Computed values

DFT-r2SCAN run on Hf2Ni2Ir2ZnAl (P-4m2) finished: ratio of absorption cross-section to particle volume for a small sphere suspended in water at wavelengths of 400 to 700 nm = 16 μm²/μm³, ratio of absorption cross-section to particle volume for a small sphere suspended in water at wavelengths of 700 to 1350 nm = 8.6 μm²/μm³
DFT-r2SCAN run on Ba2Au3Zn4In (P-4m2) finished: ratio of absorption cross-section to particle volume for a small sphere suspended in water at wavelengths of 400 to 700 nm = 22 μm²/μm³, ratio of absorption cross-section to particle volume for a small sphere suspended in water at wavelengths of 700 to 1350 nm = 4.5 μm²/μm³
r2SCAN+rVV10 run on Ge4P3 (R-3m) finished: ratio of absorption cross-section to particle volume for a small sphere suspended in water at wavelengths of 400 to 700 nm = 6.1 μm²/μm³, ratio of absorption cross-section to particle volume for a small sphere suspended in water at wavelengths of 700 to 1350 nm = 2.4 μm²/μm³
DFT-r2SCAN run on Ba2Rh3Sn (R-3m) finished: ratio of absorption cross-section to particle volume for a small sphere suspended in water at wavelengths of 400 to 700 nm = 19 μm²/μm³, ratio of absorption cross-section to particle volume for a small sphere suspended in water at wavelengths of 700 to 1350 nm = 5.0 μm²/μm³
DFT-r2SCAN run on LuThPd2 (Amm2) finished: ratio of absorption cross-section to particle volume for a small sphere suspended in water at wavelengths of 400 to 700 nm = 20 μm²/μm³, ratio of absorption cross-section to particle volume for a small sphere suspended in water at wavelengths of 700 to 1350 nm = 6.8 μm²/μm³
DFT-r2SCAN run on Ca2PdAu3Ga4 (P-4m2) finished: ratio of absorption cross-section to particle volume for a small sphere suspended in water at wavelengths of 400 to 700 nm = 28 μm²/μm³, ratio of absorption cross-section to particle volume for a small sphere suspended in water at wavelengths of 700 to 1350 nm = 4.0 μm²/μm³
DFT-r2SCAN run on Ga5Sn2 (C2/m) finished: ratio of absorption cross-section to particle volume for a small sphere suspended in water at wavelengths of 400 to 700 nm = 6.0 μm²/μm³, ratio of absorption cross-section to particle volume for a small sphere suspended in water at wavelengths of 700 to 1350 nm = 1.8 μm²/μm³
r2SCAN+rVV10 run on La7Bi2SbN2 (I4/mmm) finished: ratio of absorption cross-section to particle volume for a small sphere suspended in water at wavelengths of 400 to 700 nm = 14 μm²/μm³, ratio of absorption cross-section to particle volume for a small sphere suspended in water at wavelengths of 700 to 1350 nm = 13 μm²/μm³
DFT-r2SCAN run on Sc2CoNi (P4/mmm) finished: ratio of absorption cross-section to particle volume for a small sphere suspended in water at wavelengths of 400 to 700 nm = 15 μm²/μm³, ratio of absorption cross-section to particle volume for a small sphere suspended in water at wavelengths of 700 to 1350 nm = 8.7 μm²/μm³
DFT-r2SCAN run on Ti2CuAs3 (P-4m2) finished: ratio of absorption cross-section to particle volume for a small sphere suspended in water at wavelengths of 400 to 700 nm = 9.8 μm²/μm³, ratio of absorption cross-section to particle volume for a small sphere suspended in water at wavelengths of 700 to 1350 nm = 5.6 μm²/μm³
DFT-r2SCAN run on Sc4GeCBi (Cmcm) finished: ratio of absorption cross-section to particle volume for a small sphere suspended in water at wavelengths of 400 to 700 nm = 13 μm²/μm³, ratio of absorption cross-section to particle volume for a small sphere suspended in water at wavelengths of 700 to 1350 nm = 5.9 μm²/μm³
DFT-r2SCAN run on LaAuGa4 (P2_1/m) finished: ratio of absorption cross-section to particle volume for a small sphere suspended in water at wavelengths of 400 to 700 nm = 13 μm²/μm³, ratio of absorption cross-section to particle volume for a small sphere suspended in water at wavelengths of 700 to 1350 nm = 3.7 μm²/μm³